First-principles data

Formula	Space group	System	Method	Remark	Result
CdCu2SiSe4	I-42m, tetragonal	on the lattice of Cu2CdGeSe4	r2SCAN	-	energy at which optical absorption first reaches 10 per micrometre 1.983 eV; R(589 nm) 29.22 %; RI at 589 nm 3.229; k at 589 nm 0.601; RI at 193 nm 2.170; k at 193 nm 1.803
CdHg3S2Se2	Cmm2, orthorhombic	-	PET-MAD-S 1.6 (machine-learned potential)	-	volume 27.7 A^3/atom
ZnCdSi2O6	P3m1, trigonal	-	OFR2	-	median optical transition energy E_med 7.178 eV
TiTa2O6	C2/m, monoclinic	C2/m order with 67% unlike pairs	PBEsol	doubtful	formation enthalpy -2.87 eV atom⁻¹
HgLi8	I4/mmm, tetragonal	-	PBEsol	-	formation enthalpy -0.14 eV atom⁻¹
Ag3AuCa	I4mm, tetragonal	-	WC	doubtful: it includes the strain energy of another functional's geometry	formation enthalpy -0.24 eV atom⁻¹
Pd2SeS3	P21, monoclinic	-2.4% biaxial strain in the (001) plane	MS2	-	calculated VBM–CBM gap 0.71 eV
Ni2Pt2CoFe3	Pmmm, orthorhombic	+0.75% uniaxial strain along [100]	MACE-MPA-0 (machine-learned potential)	-	volume 12.8 A^3/atom